AsP3 (space group R3m), -1.5% biaxial strain in the (0001) plane / r²SCAN+D3(BJ) / density of electronic states g(E) within roughly 0.2 eV on either side of the Fermi level: 0.137 states/eV per atom / mean in-plane stress (negative in compression): 1.060 GPa